{"formula": "a free-standing (110) film of 6 cation layers cut from tetragonal (P42/nmc) HfO2", "case": "indexed on a 3.6 × 3.6 × 5.2 Å cell, at -1.5% biaxial strain, bare", "xc": "r2SCAN+rVV10", "remark": "not checked against measurements", "bulk in-plane stress parallel to the 4.97 Å cell axis at the film's strain (negative if compressive) [GPa]": -8.89, "in-plane normal stress of the equally strained bulk transverse to the 4.97 Å lattice vector (positive in tension) [GPa]": -6.62, "absolute in-plane shear stress of the equally strained bulk along the 4.97 Å lattice vector [GPa]": 0.00}